DFT results

Formula & Space group & Functional & N(E$_F$) with SOC [per eV per atom] \\
\hline
Ni1 Rh2 Te4 & Fd$\bar{3}$m & DFT (r2SCAN) & 0.38 \\